Q: What does r2SCAN+rVV10 with HSE06 band edges give for CaO(100) [Fm-3m] covered by TiRe(100) [Pm-3m] (remark: this method failed a lab check: a barrier's change between two metals on one substrate)?
A: The electron barrier is 1.51 eV and the hole barrier is 3.80 eV.

Q: What does r2SCAN+rVV10 with HSE06 band edges give for BN(0001) [P63/mmc] covered by Ti3AlN(111) [Pm-3m] (remark: this method failed a lab check: a barrier's change between two metals on one substrate)?
A: The electron barrier is 2.16 eV and the hole barrier is 3.35 eV.

Q: What does r2SCAN+rVV10 with HSE06 band edges give for As2Te3(001) [C2/m] covered by MnAs(10-10) [P63/mmc] (remark: this method failed a lab check: a barrier's change between two metals on one substrate)?
A: The electron barrier is 0.230 eV and the hole barrier is 0.435 eV.

Task: estimate the r2SCAN+rVV10 with HSE06 band edges result for V(110) on BeO(11−20) (wurtzite structure).
Answer: electron barrier 4.88 eV

Q: What does r2SCAN+rVV10 with HSE06 band edges give for Fm-3m Au(100) on Fm-3m BaS(100) (remark: this method failed a lab check: a barrier's change between two metals on one substrate)?
A: The electron barrier is 1.03 eV and the hole barrier is 2.03 eV.

Q: What does r2SCAN with HSE06 band edges give for InAs(110) with a Ta overlayer (remark: this method failed a lab check: a barrier's change between two contacts on one III–V crystal; this method failed a lab check: a barrier's change between two nitrides or other such compounds on Si or Ge)?
A: The electron barrier is -0.235 eV and the hole barrier is 0.484 eV.

Q: What does r2SCAN+rVV10 with HSE06 band edges give for MoSe2(0001) [P63/mmc] covered by YSi(010) [Cmcm] (remark: this method failed a lab check: a barrier's change between two metals on one substrate)?
A: The electron barrier is 0.403 eV and the hole barrier is 0.998 eV.

Task: estimate the r2SCAN+rVV10 with HSE06 band edges result for KZnF3(100) [Pm-3m] covered by In(101) [I4/mmm] (remark: this method failed a lab check: a barrier's change between two metals on one substrate).
Answer: electron barrier 2.11 eV and hole barrier 4.27 eV